Computed values

[r²SCAN] Ba5CaMg6 in No. 71: free-carrier plasma frequency = 2.67 eV, rms Fermi velocity ⟨v_F²⟩^(1/2) = 3.63 ×10⁵ m/s, product of resistivity and mean free path = 26.8 ×10⁻¹⁶ Ω m², lowest free-carrier plasma energy = 2.58 eV, maximum plasma frequency = 2.74 eV, resistivity–mean free path product along the best axis = 25.7 ×10⁻¹⁶ Ω m²